cubic barium plutonate was studied in r2SCAN+U, where its electrons per atom (filled shells, O 2p) equals 4.8 and its band centre from the valence band top (filled shells, O 2p) equals -2.96 eV.

rhombohedral Cs2Mg3NpF12 [R-3m] was studied in r2SCAN+U, where its electrons per atom (filled shells, Cs 5p) equals 6.0, its band centre from the valence band top (filled shells, Cs 5p) equals -6.06 eV, its electrons per atom (filled shells, Np 6d) equals 1.1, its band centre from the valence band top (filled shells, Np 6d) equals -4.38 eV, its electrons per atom (filled shells, Np 5f) equals 3.6 and its band centre from the valence band top (filled shells, Np 5f) equals -0.81 eV.

Within r²SCAN, Zr6SnSb2 [P-62m] is found to have an electrons per atom (filled shells, Zr 4d) of 3.2, a band centre from the Fermi level (filled shells, Zr 4d) of -1.87 eV, an electrons per atom (filled shells, Sn 5s) of 1.3, a band centre from the Fermi level (filled shells, Sn 5s) of -8.39 eV, an electrons per atom (filled shells, Sn 5p) of 3.0 and a band centre from the Fermi level (filled shells, Sn 5p) of -3.02 eV.

monoclinic BaAcAlSe4 [P2_1/m] was studied in r2SCAN+rVV10, where its electrons per atom (filled shells, Se 4p) equals 4.8 and its band centre from the valence band top (filled shells, Se 4p) equals -2.03 eV.

rhombohedral ordered Mg0.5Zn0.5Au2Al [R-3m] was studied in r²SCAN, where its electrons per atom (filled shells, Au 5d) equals 9.7, its band centre from the Fermi level (filled shells, Au 5d) equals -5.63 eV, its electrons per atom (filled shells, Zn 3d) equals 10, its band centre from the Fermi level (filled shells, Zn 3d) equals -8.18 eV, its electrons per atom (filled shells, Al 3p) equals 2.9 and its band centre from the Fermi level (filled shells, Al 3p) equals -4.37 eV.

Within r²SCAN, hexagonal Ca3EuPt2Si6 [P6/mmm] is found to have an electrons per atom (filled shells, Eu 5d) of 2.0, a band centre from the Fermi level (filled shells, Eu 5d) of -3.27 eV, an electrons per atom (filled shells, Eu 4f) of 6.7, a band centre from the Fermi level (filled shells, Eu 4f) of -0.37 eV, an electrons per atom (filled shells, Pt 5d) of 9.2 and a band centre from the Fermi level (filled shells, Pt 5d) of -3.57 eV.

Within r²SCAN, tetragonal La2CrPd3As4 [P-4m2] is found to have an electrons per atom (filled shells, Pd 4d) of 9.2, a band centre from the Fermi level (filled shells, Pd 4d) of -3.74 eV, an electrons per atom (filled shells, As 4s) of 1.6, a band centre from the Fermi level (filled shells, As 4s) of -11.59 eV, an electrons per atom (filled shells, As 4p) of 3.6 and a band centre from the Fermi level (filled shells, As 4p) of -3.84 eV.

orthorhombic SnH3SBr3 [Pmc2_1] was studied in r2SCAN+rVV10, where its electrons per atom (filled shells, Br 4p) equals 5.4 and its band centre from the valence band top (filled shells, Br 4p) equals -3.36 eV.

Within r2SCAN+U, tetragonal YbMnO4 [I4_1/amd] is found to have an electrons per atom (filled shells, Yb 5d) of 1.1, a band centre from the Fermi level (filled shells, Yb 5d) of -4.09 eV, an electrons per atom (filled shells, Yb 4f) of 13, a band centre from the Fermi level (filled shells, Yb 4f) of -1.95 eV, an electrons per atom (filled shells, Mn 3d) of 4.8 and a band centre from the Fermi level (filled shells, Mn 3d) of -4.75 eV.

cubic GdCr2Al20 [Fd-3m] was studied in r²SCAN, where its electrons per atom (filled shells, Gd 5d) equals 2.6, its band centre from the Fermi level (filled shells, Gd 5d) equals -3.02 eV, its electrons per atom (filled shells, Gd 4f) equals 7.1, its band centre from the Fermi level (filled shells, Gd 4f) equals -5.21 eV, its electrons per atom (filled shells, Cr 3d) equals 5.6 and its band centre from the Fermi level (filled shells, Cr 3d) equals -2.24 eV.

cubic La5Fe3In2 [I2_13] was studied in r²SCAN, where its electrons per atom (filled shells, La 5d) equals 2.3, its band centre from the Fermi level (filled shells, La 5d) equals -1.49 eV, its electrons per atom (filled shells, La 4f) equals 0.2, its band centre from the Fermi level (filled shells, La 4f) equals -1.02 eV, its electrons per atom (filled shells, Fe 3d) equals 6.7 and its band centre from the Fermi level (filled shells, Fe 3d) equals -2.18 eV.

trigonal Rh3CuGa2 [P-3m1] was studied in r²SCAN, where its electrons per atom (filled shells, Ga 4p) equals 2.1 and its band centre from the Fermi level (filled shells, Ga 4p) equals -4.01 eV.

AgBrF5 [P-1] was studied in r2SCAN+rVV10, where its electrons per atom (filled shells, Ag 4d) equals 9.3, its band centre from the valence band top (filled shells, Ag 4d) equals -2.36 eV, its electrons per atom (filled shells, Br 4p) equals 3.3, its band centre from the valence band top (filled shells, Br 4p) equals -4.27 eV, its electrons per atom (filled shells, F 2p) equals 5.5 and its band centre from the valence band top (filled shells, F 2p) equals -3.53 eV.

Within r²SCAN, Al16Si2B6O37 [C2/m] is found to have an electrons per atom (filled shells, Al 3p) of 0.7, a band centre from the valence band top (filled shells, Al 3p) of -4.61 eV, an electrons per atom (filled shells, Si 3p) of 0.9, a band centre from the valence band top (filled shells, Si 3p) of -5.75 eV, an electrons per atom (filled shells, B 2p) of 1.0 and a band centre from the valence band top (filled shells, B 2p) of -5.41 eV.

Within r²SCAN, rhombohedral Ta3Fe8Pt [R3m] is found to have an electrons per atom (filled shells, Ta 5d) of 4.1, a band centre from the Fermi level (filled shells, Ta 5d) of -2.81 eV, an electrons per atom (filled shells, Fe 3d) of 6.8, a band centre from the Fermi level (filled shells, Fe 3d) of -2.68 eV, an electrons per atom (filled shells, Pt 5d) of 8.9 and a band centre from the Fermi level (filled shells, Pt 5d) of -3.97 eV.

Within r²SCAN, orthorhombic LuCuGa2 [Cmcm] is found to have an electrons per atom (filled shells, Lu 5d) of 2.3, a band centre from the Fermi level (filled shells, Lu 5d) of -3.00 eV, an electrons per atom (filled shells, Lu 4f) of 14, a band centre from the Fermi level (filled shells, Lu 4f) of -5.15 eV, an electrons per atom (filled shells, Cu 3d) of 9.6 and a band centre from the Fermi level (filled shells, Cu 3d) of -3.79 eV.

Within r²SCAN, monoclinic K2PbHgF8 [P2/m] is found to have an electrons per atom (filled shells, Hg 5d) of 9.8, a band centre from the valence band top (filled shells, Hg 5d) of -3.64 eV, an electrons per atom (filled shells, F 2p) of 5.6 and a band centre from the valence band top (filled shells, F 2p) of -1.58 eV.

orthorhombic Zn5GaAl2 [Immm] was studied in r²SCAN, where its electrons per atom (filled shells, Al 3p) equals 2.9 and its band centre from the Fermi level (filled shells, Al 3p) equals -4.30 eV.

orthorhombic YbIn2Se4 [Cccm] was studied in r2SCAN+rVV10, where its electrons per atom (filled shells, Se 4p) equals 4.5 and its band centre from the valence band top (filled shells, Se 4p) equals -3.82 eV.

Within r²SCAN, tetragonal Ca2Pd4Ga3Sn [P-4m2] is found to have an electrons per atom (filled shells, Pd 4d) of 9.4, a band centre from the Fermi level (filled shells, Pd 4d) of -3.48 eV, an electrons per atom (filled shells, Ga 4s) of 1.3, a band centre from the Fermi level (filled shells, Ga 4s) of -6.53 eV, an electrons per atom (filled shells, Ga 4p) of 2.3 and a band centre from the Fermi level (filled shells, Ga 4p) of -2.89 eV.

monoclinic Ag2Zn3F8 [C2/m] was studied in r²SCAN, where its electrons per atom (filled shells, Ag 4d) equals 9.9, its band centre from the valence band top (filled shells, Ag 4d) equals -0.83 eV, its electrons per atom (filled shells, Zn 3d) equals 10, its band centre from the valence band top (filled shells, Zn 3d) equals -4.24 eV, its electrons per atom (filled shells, F 2p) equals 5.8 and its band centre from the valence band top (filled shells, F 2p) equals -3.94 eV.

LaPaS3 [Pnma] was studied in r²SCAN, where its electrons per atom (filled shells, S 3p) equals 4.5 and its band centre from the Fermi level (filled shells, S 3p) equals -4.13 eV.

hexagonal Sc3Pd2Zn3 [P-62m] was studied in r²SCAN, where its electrons per atom (filled shells, Sc 3d) equals 2.0, its band centre from the Fermi level (filled shells, Sc 3d) equals -2.07 eV, its electrons per atom (filled shells, Pd 4d) equals 9.3, its band centre from the Fermi level (filled shells, Pd 4d) equals -3.92 eV, its electrons per atom (filled shells, Zn 3d) equals 10 and its band centre from the Fermi level (filled shells, Zn 3d) equals -7.28 eV.

Within r²SCAN, triclinic strontium pyroborate [P-1] is found to have an electrons per atom (filled shells, B 2p) of 1.1, a band centre from the valence band top (filled shells, B 2p) of -4.01 eV, an electrons per atom (filled shells, O 2p) of 5.1 and a band centre from the valence band top (filled shells, O 2p) of -2.28 eV.

Within r2SCAN+rVV10, monoclinic CsK2BiCl6 [C2/c] is found to have an electrons per atom (filled shells, Cs 5p) of 6.0, a band centre from the valence band top (filled shells, Cs 5p) of -6.37 eV, an electrons per atom (filled shells, K 3p) of 6.0, a band centre from the valence band top (filled shells, K 3p) of -11.92 eV, an electrons per atom (filled shells, Bi 6s) of 2.0 and a band centre from the valence band top (filled shells, Bi 6s) of -8.71 eV.

Within r²SCAN, tetragonal LaNi2Al2 [P4/nmm] is found to have an electrons per atom (filled shells, Al 3p) of 2.2 and a band centre from the Fermi level (filled shells, Al 3p) of -2.76 eV.

clinopyroxene CaZnGe2O6 [C2/c] was studied in r²SCAN, where its electrons per atom (filled shells, O 2p) equals 5.1 and its band centre from the valence band top (filled shells, O 2p) equals -2.64 eV.

orthorhombic RbMgAlH6 [Imma] was studied in r²SCAN, where its electrons per atom (filled shells, Rb 4p) equals 6.0, its band centre from the valence band top (filled shells, Rb 4p) equals -10.69 eV, its electrons per atom (filled shells, Al 3p) equals 2.0, its band centre from the valence band top (filled shells, Al 3p) equals -3.41 eV, its electrons per atom (filled shells, H 1s) equals 1.4 and its band centre from the valence band top (filled shells, H 1s) equals -2.55 eV.

Within r2SCAN+rVV10, monoclinic K2Y2SnS6 [C2/m] is found to have an electrons per atom (filled shells, S 3p) of 4.8 and a band centre from the valence band top (filled shells, S 3p) of -1.40 eV.

orthorhombic YPt4Ga [Cmcm] was studied in r²SCAN, where its electrons per atom (filled shells, Y 4d) equals 2.0, its band centre from the Fermi level (filled shells, Y 4d) equals -3.24 eV, its electrons per atom (filled shells, Pt 5d) equals 9.0, its band centre from the Fermi level (filled shells, Pt 5d) equals -3.30 eV, its electrons per atom (filled shells, Ga 4s) equals 1.2 and its band centre from the Fermi level (filled shells, Ga 4s) equals -7.52 eV.

Within r2SCAN+rVV10, monoclinic Rb3InS3 [C2/m] is found to have an electrons per atom (filled shells, Rb 4p) of 6.0, a band centre from the valence band top (filled shells, Rb 4p) of -10.11 eV, an electrons per atom (filled shells, In 5s) of 0.9, a band centre from the valence band top (filled shells, In 5s) of -5.54 eV, an electrons per atom (filled shells, In 5p) of 1.7 and an electrons per atom (filled shells, S 3p) of 5.1.

Mg2Rh5SnB2 [P4/mbm] was studied in r²SCAN, where its electrons per atom (filled shells, Rh 4d) equals 8.4, its band centre from the Fermi level (filled shells, Rh 4d) equals -3.03 eV, its electrons per atom (filled shells, Sn 5s) equals 1.3, its band centre from the Fermi level (filled shells, Sn 5s) equals -8.85 eV, its electrons per atom (filled shells, Sn 5p) equals 2.8 and its band centre from the Fermi level (filled shells, Sn 5p) equals -4.28 eV.